Simulation summary

We ran RPBE//rev-vdW-DF2 on C₂H₅(ads) → CH₃CH(ads) + H(ads) on Al₃Ti(110) (Al termination, C precoverage 10.7 nm⁻²) (1.4 nm² cell) (remark: the layer has a lower arrangement that the search missed; the barrier may be too high, as the path starts above the reactants' lowest state; the surface itself rearranges; counts from the reactant's rearranged layer; the top may be too high, as its layer is in a higher form than the reactant's; may include a further rebuilding of the surface) and found that its change in apparent activation energy relative to the clean surface, both measured from the gas phase is -0.23 eV. We ran PBEsol on HSE06 geometries on vanadium at the Mg position in periclase (MgO) (charge 0, spin 3/2, about Oh symmetry, nucleus: V with 6 O at 2.14 Å, part of the defect and with the most spin) (remark: not checked against measurements) and found that its ⁵¹V nuclear quadrupole coupling constant (NQCC) is 0.00 MHz. When an unsupported nanowire of diameter 0.94 nm with its axis along [100], made of osmium silicide (OsSi) (Pm3̄m, #221) (16 atoms per repeat, as Os8Si8) is calculated with DFT (r2SCAN) (remark: magnetic here, unlike the bulk, perhaps spuriously), the average bond length change upon relaxation from the ideal cut is -1.4 % and the largest center-to-center distance between atoms across the nanowire is 8.4 Å. When a defect pair of Lu at the Hf position and S at the O position in monoclinic HfO₂ (charge 0, spin 1/2, on the O site with 3 Hf at a mean 2.08 Å, about C1 symmetry, nucleus: S with 2 O at 2.35 to 2.57 Å, 3 Hf at 2.44 to 2.76 Å and 1 Lu at 2.89 Å, part of the defect and with the most spin) is calculated with hybrid DFT (HSE06) (remark: this charge is never the stable one; the isotropic part lacks core polarization), the ³³S hfcc a_iso is 29.2 MHz and the ³³S axial hyperfine coupling constant b (where A∥ = a + 2b) is 60.2 MHz. When interstitial B in Nb4N3 (I4/mmm) (under 1 bar each of B2H6 and H2, if no compound forms) is calculated with PBEsol on rescaled r²SCAN geometries (remark: not checked against measurements; beyond the dilute limit, so only a formal value), the log10 of the boron solubility (atoms per host atom) at 100 °C is 19.0, the log10 of the boron solubility (atoms per host atom) at 400 °C is 12.3 and the log10 of the boron solubility (atoms per host atom) at 800 °C is 9.4. When O_i in a-Ga-Zn-O (Ga:Zn = 2:1) (charge -1, with O bonded to Ga at 1.84 Å, Zn at 2.06 Å, Zn at 2.26 Å) is calculated with DFT (r2SCAN) (remark: a learned potential made the glass; a lower form of another sort isn't counted; the holes would rather be in the valence band), the net Bader charge of that oxygen atom is -0.96 e. When the etch step (*C)3CH + CH3(g) → (*C)3C• + CH4(g) (CH3• taking H) on diamond(111) with one H on each top C atom (0.88 nm² cell) is calculated with RPBE//r²SCAN+rVV10 (remark: not checked against measurements), the E_ads = E(surface + reactant) − E(surface) − E(reactant) is 0.02 eV, the relative energy of the separated products (separated reactants = 0) is -0.44 eV, the reaction energy from separated reactants to adsorbed products is -0.39 eV and the desorption energy E_des of the volatile product is -0.04 eV. When hydrogen loss from adsorbed Ti(CH₃)Cl₃ (Ti(CH₃)Cl₃* → Ti(CH₂)Cl₃* + H*) on the Si-terminated C54-TiSi₂(111) slab carrying 8.8 preadsorbed CH₃/nm² (1.36 nm² cell) is calculated with optB88-vdW//rev-vdW-DF2 (remark: the same calculation in rev-vdW-DF2 missed its lab check on clean surfaces' barriers; the surface itself rearranges; the layer rearranges into a higher form than its reference, and a lower one may exist; may include a further rebuilding of the surface; the clean surface was searched harder than the layer; it binds differently on the clean surface), the change in apparent activation energy relative to the clean surface, both measured from the gas phase is 1.81 eV. We ran LAK on r²SCAN geometries on a Ga atom (bonded to 4 O at 1.85 to 1.90 Å) in amorphous Ga₂O₃ (a-Ga₂O₃) (defect-free, quenched sample 8) (remark: such values missed their lab check; a learned potential made the glass) and found that its ⁷¹Ga QCC (C_Q) is -10.5 MHz. We ran r²SCAN+rVV10 on a C atom (in C8H24N4Ta; bonded to 3 H and N; one of 8 alike) of the adsorbed product of the step O-H* + Ta(NMe2)5 → O-Ta(NMe2)4* + HNMe2 on hydroxylated bixbyite In₂O₃(111) surface with 3.4 bridging OH groups per nm² (coverage 0.56 per nm²) (remark: the product may have lower forms) and found that its d_min(C–H) is 1.09 Å, its distance from C to its farthest bonded H neighbor is 1.10 Å, its d_C-N is 1.45 Å and its vertical distance above the highest heavy atom of the adsorbate-free surface is 3.5 Å. When the wet-etch step in which H₃PO₄ in water breaks the Si-O bond of the SiO₂ cluster model Si(OH)₂F-OSi(OH)₃ (2 further explicit waters, etchant at 1 mol/L, associative path) is calculated with r²SCAN-D4/SMD//B3LYP-D4 (remark: this method missed its lab check), the G_rel of the reactant complex (RC) at 25 °C, with the infinitely separated reactants set to zero is -11.9 kJ mol⁻¹, the G(TS1) − G(separated reactants) for Si–O formation at 25 °C is 25.9 kJ mol⁻¹, the relative Gibbs energy of the intermediate adduct (25 °C, separated reactants taken as zero) is 17.2 kJ mol⁻¹, the free-energy change from the separated reactants to the second transition state (Si–O bond scission accompanied by hydrogen transfer) at 25 °C is 38.4 kJ mol⁻¹ and the Gibbs energy ΔG of the post-reactive complex relative to the reactants at infinite separation (25 °C) is 11.5 kJ mol⁻¹. We ran DD-RSH-CAM on Sb at the Mg position in ordered Mg₀.₂₅Zn₀.₇₅Se (P4̄3m, #215) (an ordered alloy) and found that its acceptor ionization energy (-/0) is 3.00 eV and its trap depth Ec − Et (-/0) is 0.37 eV.